Calculated properties

a-SiC:H with 42 at.% H (modeled as Si40C44H60), reaction Si-Si + H2S → Si-SH + H-Si of one molecule with one Si-Si bond, at one 2.31 Å bond picked as typical, with the attacked Si bonded to 1 H, 2 C and 1 Si, and the leaving Si to 2 C and 2 Si at angles of 103°, 113° and 114° to the bond, in the product by r²SCAN+rVV10 (remark: the glass is a bond-switching model) => q_Bader(attacked Si) 2.71 e, Bader effective charge of the departing Si atom 2.26 e, partial charge (Bader) on the molecule's S -0.67 e, transferred-H Bader charge -0.68 e
Hf0.5Zr0.5O2:Sr (Pca2₁, 6.25% cation-site substitution, 3.12% of O sites vacant for charge balance), (001) film, in-plane biaxial strain -2%, a single quasi-random Hf15Zr15Sr2O62 configuration, best (lowest) unconstrained path found for reversing P in 32 f.u. by HSE06 on r²SCAN+rVV10 geometries => calculated energy gap (at the transition state) 5.3 eV
interstitial hydrogen in amorphous indium tin zinc oxide (In:Sn:Zn = 4:1:1), S5 (150-atom structural model) by HISS (remark: a learned potential made the glass; the activation energy is too high, to judge by measurements on In-Ga-Zn oxides) => migration energy for long-range transport measured from the global-minimum site, charge state +1 1.46 eV
the second transition state in the aqueous cleavage of the Si-N bond of Si(NH2)2(OH)-N(SiH3)2 (a cluster model of silicon nitride) by H2PO4⁻, 3 further explicit waters, etchant at 1 mol/L, associative path; at this point: H transfer by B3LYP-D4/C-PCM => Si(central)–N(leaving) bond length 1.764 Å, magnitude of the imaginary frequency ν‡ 704 cm⁻¹
COOH* fragmentation step giving CO* + OH* on a RuAl(110) slab with an Al/Ru mixed termination by RPBE//rev-vdW-DF2 (remark: not checked against measurements) => ΔE of reaction with adsorbates at infinite separation -1.23 eV
α-cristobalite SiO2(101) slab terminated by 2.4 Me3SiO and 2.4 OH groups per nm² of surface, C atom (in C5H5F3O2; bonded to 2 C and O) of reacted trifluoroacetylacetone (enol) (turned into C6H8F3O2 (with CH3 from the slab, on Si)), adsorbed at an areal density of 0.61/nm² by HSE06 ΔSCF on r²SCAN+rVV10 geometries (remark: not checked against measurements; one of several forms of this termination; other products may be lower) => core-level C 1s binding-energy shift (relative to C bonded to O and 2 C in gaseous Htfac, 1.31, 1.38 and 1.48 Å from its heavy neighbours) -2.36 eV
aqueous-phase scission of the Si-O linkage by HF2⁻ in the Si(CH3)(OH)2-OSiH3 cluster representing an organosilicate low-κ dielectric, 2 additional explicit H₂O, etchant at 1 mol L⁻¹, associative reaction path by LC-ωPBE-D3(BJ)/SMD//B3LYP-D4 (remark: this method missed its lab check) => Gibbs free energy of activation ΔG‡ at 25 °C for the greatest climb from the reactants or any previously reached minimum 61.9 kJ/mol, lg(k/s⁻¹) per bond from Eyring theory at 25 °C and c(etchant) = 1 mol/L 2.0
GaAs(110), with one OH on each top Ga and one H on each top As, band of the Ga-O stretch of OH bonded to Ga (5 modes per cell) at the reacting site before the step O-H* + MoO2Cl2 → O-MoO2Cl* + HCl, 1.4 nm² cell by rev-vdW-DF2 => average bond length for the stretching mode 1.837 Å
C [Fd-3m], Zn on C's site, neutral, 2 unpaired electrons by HSE06 hybrid DFT (remark: rough, as its spin state depends on the k-points) => smallest eigenvalue of the on-site force-constant matrix of Zn 23.4 eV/Å², on-site IFC of Zn (intermediate axis) 23.4 eV/Å², on-site IFC of Zn (stiffest axis) 42.4 eV/Å²
ordered Hf0.5Zr0.5O2 [P21, monoclinic], Cd dopant on a Zr site (Cd_Zr), chemically ordered alloy by HSE06 hybrid DFT (remark: this charge state isn't settled) => nearest-neighbour Cd–O distance, charge state -2 2.15 Å, distance of the Cd atom from the lattice site, charge -2 0.08 Å
initially bare amorphous InGaZnO4, then modified (O replaced by 2 Cl: 0.9 per nm²), recoil ejection of ZnCl from the surface, kick along the outward normal to the group ZnCl as a whole with ligands that it shared with its neighbours, which has 2 Zn-O, 1 Zn-Cl and 1 Cl-Zn bonds to the surface and whose Zn lies 1.37 Å below the highest atom, 1.16 nm² cell at 0 K by RPBE on r²SCAN geometries (remark: not checked against measurements; a learned potential made the glass) => E_removal (neutral ZnCl to infinite separation, unrelaxed) 4.95 eV
adsorbed COH on Ir(100) by rev-vdW-DF2 => smallest bond length between C of the adsorbate and Ir of the surface 2.16 Å, C–O bond length in the adsorbate 1.36 Å, O–H bond length in the adsorbate 0.98 Å
gaseous SbH2(OtBu)⁺, doublet, cation of: (tert-butoxo)dihydridoantimony by ωB97X-D3(BJ) (remark: the ion is at best metastable) => Hirshfeld charge on Sb 0.74 e, q_Hirshfeld of each terminal H on the central Sb 0.04 e, total Hirshfeld charge of the OC(CH₃)₃ fragment 0.17 e, Hirshfeld spin population on the Sb atom 0.54, Hirshfeld spin population ρ_spin of each single-atom H substituent on the central Sb 0.09, Hirshfeld spin population on the tert-butoxide ligand 0.30
gas-phase dissociation Te(OH)(OtBu) → Te(OH) + OtBu by CCSD(T)//ωB97X-D3(BJ) (remark: not checked against measurements) => bond strength (BDE, 0 K) 2.57 eV
bare wurtzite ZnO(10-10), reaction ZrCl4 → ZrCl3* + Cl* (dissociative adsorption), lateral cell size 1.34 nm² by HSE06-D3(BJ)//r²SCAN+rVV10 (remark: r2SCAN+rVV10 missed its lab check on barriers) => ΔE‡ relative to the adsorbed reactants 0.42 eV, ETS relative to the separated reactants -3.94 eV, activation barrier for the reverse reaction 0.07 eV
interstitial hydrogen in amorphous indium titanium oxide (In:Ti = 5:1), S3 (155-atom structural model) by HISS (remark: a learned potential made the glass; not checked against measurements) => depth of the (+1/-1) level below the conduction band edge with each charge state at its most stable site and only the hydride counted at -1 -0.60 eV, trap depth below EC of the (+1/-1) level, with the energetically preferred site taken for each charge -0.24 eV
gaseous thionyl chloride (SOCl2), Cl atom (bonded to S; one of 2 alike), molecule in isolation by CCSD(T) with a fixed core hole on r²SCAN+rVV10 geometries => ΔBE(Cl 2p3/2) vs. Cl bonded to H in HCl(g) -0.96 eV
ordered Ga0.5Al0.5Sb [P-4m2, tetragonal], Ca dopant on an Al site (Ca_Al), chemically ordered alloy by r²SCAN+rVV10 => net atomic charge of Ca from Bader analysis, defect charge state 0 1.34 e, net atomic charge of Ca from Bader analysis, defect charge state -1 1.33 e
reaction Sc(N(CH3)2)3* → Sc(CH3NCH2)(N(CH3)2)2* + H* on Al/Sc-terminated Al3Sc(111) precovered with 10.3 Sc per nm², lateral cell area: 2.03 nm² by rev-vdW-DF2 (remark: this method missed its lab check on clean surfaces' barriers; the program warned about an electronic state) => ETS − EIS, with the adsorbed reactant as initial state 0.43 eV, transition-state energy relative to the gas-phase reactant -4.12 eV, change in transition-state energy from the clean surface, with both energies relative to the gas -2.11 eV
elementary step RuF5* → RuF4* + F* on RuSi(110) (CsCl structure, Ru/Si termination) precovered with 4.1 I nm⁻², lateral cell area: 0.97 nm² by r²SCAN+rVV10//rev-vdW-DF2 (remark: the same calculation in rev-vdW-DF2 missed its lab check on clean surfaces' barriers; the surface itself rearranges; an adsorbed state may be short-lived; it may split as it lands; the layer rearranges into a higher form than its reference, and a lower one may exist; no saddle, as the path falls straight to the products) => maximum energy along the proposed reaction path, relative to the adsorbed reactant 0.09 eV
wurtzite gallium nitride [P63mc, hexagonal], Zn dopant on a Ga site adjacent to a Cd dopant on a Ga site (Zn_Ga–Cd_Ga), ground-state configuration in each charge state by r2SCAN meta-GGA (remark: not checked against measurements) => lowest eigenvalue of the elastic dipole tensor in charge state 0 (positive for lattice expansion) 8.3 eV, intermediate eigenvalue of the elastic dipole tensor in charge state 0 (positive for lattice expansion) 9.6 eV, maximum eigenvalue of the elastic dipole tensor Pij for q = 0 (positive = expansive) 15.8 eV
interstitially incorporated In in amorphous Y2O3, charge q = +1, EF − E_VBM = Eg/2, mean of the per-cell minimum-energy sites by r2SCAN meta-GGA (remark: not checked against measurements; a learned potential made the glass; the glass settled further in some cells) => E_sol (ref. bulk In) 0.38 eV, solution energy referenced to the isolated In atom -2.02 eV
F_O in an amorphous HfO2/amorphous SiO2 stack between TiN(001) electrodes with 1.7 excess O per nm², 7.5 Å from the electrode's outer plane at interface 1 (with the amorphous HfO2), in the amorphous HfO2, at a site bonded to 3 Hf, 8.6×10¹³ per cm² by r2SCAN meta-GGA (remark: one site in one model; includes a wider rearrangement of the stack; not checked against measurements) => defect formation energy for electrons exchanged with the electrode Fermi level, with respect to F2 and O2 molecules 1.30 eV
outward migration of fluorine at Cu(110), 1.8 fluorine atoms per square nanometre, from its most stable site 2.15 to 4.3 Å down to its most stable site on the surface by rev-vdW-DF2 (remark: not checked against measurements; a whole plane shifted sideways, so it may depend on the slab's size; metastable, as a structure with a displaced host atom lies lower; the saddle leads to a state with a displaced host atom; not the effective barrier, as the route passes a lower minimum that would trap the atom) => transition-state energy relative to the initial state, excluding zero-point energy 0.03 eV
corundum (alumina), Ge dopant on an Al site adjacent to a Ca dopant on an Al site (Ge_Al–Ca_Al), charge -1, spin 1/2, about C3 symmetry, nucleus: Ge with 6 O at 2.02 to 2.05 Å, part of the defect and with the most spin by r²SCAN on HSE06 geometries (remark: this charge is never the stable one; the isotropic part lacks core polarization) => ⁷³Ge Fermi contact hyperfine interaction -1556 MHz, anisotropic ⁷³Ge hyperfine coupling constant b (A∥ = a + 2b) -2.38 MHz
amorphous In-Ga-Zn-O (In:Ga:Zn = 4:2:3), O atom (bonded to 2 Ga and 1 Zn; to 2 Ga and 2 Zn without the defect; 2.44 Å from the defect) at an O vacancy with one H 3.7 Å away (charge -1; as H on metal; the missing O was bonded to 1 In, 1 Ga and 2 Zn; the metals nearest to the vacant site are Zn at 1.6 Å, In at 2.0 Å, In at 2.2 Å, Zn at 2.3 Å and Ga at 3.0 Å) by r2SCAN meta-GGA (remark: such values missed their lab check; a learned potential made the glass; it may ionize in a larger cell; metals trap two of the electrons, and in HSE06 such forms are almost never as stable as charge +1) => C_Q(¹⁷O) 4.77 MHz, electric-field-gradient (EFG) asymmetry η 0.43
Ge–Ge bond oxidation in GeH2(GeH3)-GeH3 (a germanium cluster model) by H2O2 in aqueous solution, 3 additional explicit water molecules, 1 M etchant, single-step oxidation by B3LYP-D4/C-PCM (remark: this method missed its lab check; ωB97M-V's barriers for Ge and SiGe are far above those from measured etch rates) => Gibbs free energy rise ΔG (25 °C, between the two barrier-defining points of ωB97M-V) 168.5 kJ/mol
product-complex minimum on the gas-phase potential energy surface for the protolysis WOF3I + HI → WOF2I2 + HF, singlet state by ωB97X-D3(BJ) => distance between the W and F atoms whose bond is broken in the reaction 2.53 Å, Mayer bond index of the W-F bond that the reaction cleaves 0.19, distance between the H and I atoms whose bond is broken in the reaction 2.60 Å, Mayer bond index of the H-I bond that the reaction cleaves 0.07, W-I internuclear distance for the bond formed in going from reactants to products 2.69 Å, tungsten-iodine bond order from Mayer analysis for the bond that the reaction forms 0.89
interstitial F in a stack with an a-HfO2 dielectric and Ru(0001) top and bottom electrodes, 7.4 Å from the electrode surface plane at interface 1, inside amorphous HfO2, 10.5×10¹³ cm⁻² by HSE06 hybrid DFT (remark: one site in one model; includes another atom's leaving its site; run without spin) => change in the electrode's Bader electron count caused by the defect -0.59, shortest bond length of the F atom, to Hf 2.130 Å, net Bader charge of the F atom -0.81 e
an extra Ni atom in borophosphosilicate glass with three B and two P to 14 Si, charge 0, mean over cells' lowest sites by PBEsol on r²SCAN geometries (remark: not checked against measurements; the glass is a bond-switching model; this method may prefer other sites) => E_sol (ref. bulk Ni) 2.98 eV, solution energy referenced to the isolated Ni atom -2.48 eV
rhombohedral lanthanum aluminate, N dopant on an O site (N_O), charge +3, C1 symmetry, local vibrational mode: the highest of 3 found about its light atoms by r2SCAN meta-GGA (remark: its lab check passed, but had no case like this) => harmonic wavenumber 918 cm⁻¹, ν̃_harm (¹⁴N → ¹⁵N at the defect's N) 908 cm⁻¹
untwisted (0°) bilayer of CdCl2 atop SnSe2 with the bottom-to-top stacking sequence AbC BcA, site letters run upward, cations lowercase and anions uppercase, layers constrained to equal in-plane lattice constants by RPA@PBEsol on r²SCAN+rVV10 geometries (remark: not checked against measurements; sensitive to the layer spacing, which this method didn't relax) => E − E(AbC AbC) -1.72 meV per unit cell